Calculated properties

formula, space group, system, method, remark, result
amorphous In-Ga-Zn oxide (In:Ga:Zn = 5:1:3), -, "O atom (bonded to 2 In and 1 Zn at 1.92 to 2.10 Å), defect-free, quenched sample 6", HSE06 on r²SCAN geometries, such values missed their lab check; a learned potential made the glass, C_Q(¹⁷O) 4.12 MHz
TiC, No. 225, iodine trapped by the titanium vacancy, PBEsol on rescaled r²SCAN geometries, "not checked against measurements; the small cell strains the interstitial, raising its energy; the lone vacancy reconstructs, with host C displaced off the lattice sites", log10 of the vacancy-to-host-atom ratio at which half of the iodine is trapped at 100 °C -71.5; log10 of the vacancy-to-host-atom ratio at which half of the iodine is trapped at 400 °C -39.1; log10 of the vacancy-to-host-atom ratio at which half of the iodine is trapped at 800 °C -24.0
ScF3(100) at its sixfold site, -, "reaction Sc(CO)* + 3 F* → Sc vacancy + ScF3(CO)(g) at a top Sc atom (originally bonded to 6 F), 1.62 nm² cell", rev-vdW-DF2//r²SCAN+rVV10, not checked against measurements; a state may be metastable; includes a rearrangement of the surface; the vacancy's form may be peculiar to r2SCAN+rVV10, E_des(etch product) 4.00 eV
one Cd atom on substrate-free monolayer 1H-MoTe2 with an isolated O_Te point defect in the top Te sublayer, -, -, HSE06+rVV10 on r²SCAN+rVV10 geometries, the same calculation in r2SCAN+rVV10 missed its lab check, "adsorption energy at the most stable site, relative to the isolated atom (positive = bound) 0.61 eV; saddle-point energy for passing through, measured from the free-atom limit 2.13 eV; ΔE_min (ref. adatom on pristine sheet) -0.33 eV; relative energy of the pass-through transition state (zero: adatom on pristine sheet) 2.41 eV"
the reaction Si3H8* → SiH3SiH2* + SiH3* on Si-terminated CoSi2(111) precovered with 9.0 Cl per nm², -, 1.12 nm² cell, harmonic transition-state theory on RPBE//rev-vdW-DF2, "the layer rearranges into a higher form than its reference, and a lower one may exist; an adsorbed state may be short-lived; the surface itself rearranges; may include a further rebuilding of the surface; only an estimate, as no saddle converged", "common logarithm of the rate constant of the back reaction in s⁻¹ per site, at 300 °C and unit coverages 13.1"
the aqueous cleavage of the Si-Si bond of SiF3-SiH2F (a cluster model of silicon) by HF2⁻, -, "3 further explicit waters, etchant at 1 mol/L, associative path", DLPNO-CCSD(T)/CBS//B3LYP-D4 plus ωB97M-V/SMD solvation, this method missed its lab check, "ΔG(separated reactants → reactant complex) at 25 °C 30.1 kJ/mol; G(TS1) − G(separated reactants) for Si–O bond formation with H transfer at 25 °C 34.0 kJ/mol; Gibbs free energy at 25 °C of adduct intermediate Int1 referenced to the infinitely separated reactants -1.3 kJ/mol; Gibbs energy of the second transition state relative to the separated reactants (Si-F forms, Si-O breaks and 3 H transfers, 25 °C) 29.1 kJ/mol; Gibbs free energy change from the separated reactants to the second intermediate, an adduct, at 25 °C -22.7 kJ/mol; Gibbs free energy change from the separate reactants to transition state 3 (forming the Si–F bond and transferring H) at 25 °C 5.3 kJ/mol"
wurtzite AlN, -, "substitutional Ag on the Al site (Ag_Al), charge +1, spin 3/2, about C3v symmetry, nucleus: Al with 4 N at 1.87 to 1.89 Å, 3.17 Å from the atom with the most spin, mean of 6 alike", DD-PBE0 on HSE06 geometries, -, ²⁷Al nuclear quadrupole coupling constant (NQCC) -2.99 MHz; net unpaired spin inside the atomic Voronoi polyhedron 0.003 electrons
La-doped polar orthorhombic Hf0.25Zr0.75O2 (Pca2₁) with La on 6.25% of cation sites and charge-compensating vacancies on 1.56% of O sites, -, "zero external stress, random alloy modelled by one Zr23Hf7La2O63 SQS", HSE06, not checked against measurements, computed electronic band gap (counting any defect levels) 5.05 eV
"indium gallium oxide (amorphous, 1 In per 2 Ga)", -, "O atom (bonded to 2 In and 2 Ga; 3.29 Å from the defect) at interstitial H (charge -1; as a hydroxyl; nearest metals Ga at 2.4 Å, In at 2.6 Å, Ga at 2.7 Å, Ga at 2.8 Å and Ga at 3.1 Å)", LAK on r²SCAN geometries, "such values missed their lab check; a learned potential made the glass; metals trap two of the electrons, and in HSE06 such forms are almost never as stable as charge +1; includes a lasting rearrangement of the glass", C_Q(¹⁷O) -3.33 MHz
the aqueous oxidation of the Si-H bond of SiH(GeH3)2-H (a cluster model of SiGe) by H2SO5, -, "3 further explicit waters, etchant at 1 mol/L, its parts already together, one-step oxidation", ωB97M-V/C-PCM//B3LYP-D4, "this method missed its lab check; probably too high, as this functional overestimates saddles with a long O-O bond", "relative Gibbs energy of the TS referenced to separated reactants (Si-O forms, H-O forms, Si-H breaks, O-O breaks, H transfers, 25 °C) 166.2 kJ/mol"
the aqueous cleavage of the Si-Si bond of SiH(SiH3)2-SiH3 (a cluster model of silicon) by OH⁻, -, "no further explicit waters, etchant at 1 mol/L, associative path", ωB97M-V/SMD//B3LYP-D4, "this method missed its lab check; with so few waters the separated reactants lie too high, so the etchant seems too reactive", "ΔG(separated reactants → reactant complex) at 25 °C 17.6 kJ/mol; ΔG of TS1 for Si-O bond formation at 25 °C with respect to the separate reactants 30.3 kJ/mol; Gibbs free energy at 25 °C of adduct intermediate Int1 referenced to the infinitely separated reactants -20.9 kJ/mol; ΔG_TS2 (Si-Si breaking, T = 25 °C, relative to the free reactants) 5.4 kJ/mol; Gibbs energy of the 2nd intermediate with respect to the infinitely separated reactants at 25 °C (bond ruptured, new group attached to the centre) -12.3 kJ/mol; Gibbs free energy of TS3 (H transfer) relative to the separated reactants at 25 °C -3.6 kJ/mol"
a-InGaZnO (In:Ga:Zn = 2:1:2), -, "O atom (bonded to 2 In and 2 Zn; to 2 In, 1 Ga and 1 Zn without the defect; 2.41 Å from the defect) at an O vacancy (charge 0; the missing O was bonded to 1 In and 3 Zn; nearest metals Zn at 1.5 Å, In at 1.9 Å, Zn at 2.3 Å, Zn at 2.5 Å and Zn at 3.7 Å)", r2SCAN, such values missed their lab check; a learned potential made the glass, C_Q(¹⁷O) 4.42 MHz; EFG asymmetry parameter η 0.67